Task: estimate the SevenNet-0+D3(BJ) (machine-learned potential) result for CdBaOS (#186).
Answer: cell volume per atom 24.2 Å3/atom

Task: estimate the GGA-PBEsol result for a Cd_Nb center in C15 Co2Nb (1 in 8).
Answer: DOS near E_F (about ±0.4 eV) 1.457 states/eV per atom, DOS spin polarization near E_F -8.72 %, net spin magnetization integrated over the cell 4.267 μ_B and largest on-site spin moment 0.304 μ_B

Task: estimate the GGA-PBEsol result for CuAg2PS4 (#39).
Answer: m_h* (harmonic average over directions) 0.852 m_e

Q: What does GGA-PBEsol give for the (001) surface plane of HfIn2Cl2Br4 (#12) (17.9 Å film)?
A: The calculated E_g is 2.46 eV.